{"formula": "4H-SiC", "sg": "P63mc", "case": "C on Si's site next to interstitial H", "xc": "HSE", "E_b for (C_Si-H_i)[+] from C_Si[0] + H_i[+] (positive means attraction) [eV]": 1.47, "E_b for (C_Si-H_i)[0] from C_Si[0] + H_i[0] (positive means attraction) [eV]": 2.31, "E_b for (C_Si-H_i)[-] from C_Si[0] + H_i[-] (positive means attraction) [eV]": 0.89}
{"formula": "B4 ZnO", "case": "Sn_Zn–V_Zn center", "xc": "PBE0", "E_b for (Sn_Zn-V_Zn)[2+] from Sn_Zn[2+] + V_Zn[0] (positive means attraction) [eV]": 0.92, "E_b for (Sn_Zn-V_Zn)[+] from Sn_Zn[2+] + V_Zn[-] (positive means attraction) [eV]": 1.59, "E_b for (Sn_Zn-V_Zn)[0] from Sn_Zn[2+] + V_Zn[2-] (positive means attraction) [eV]": 2.21}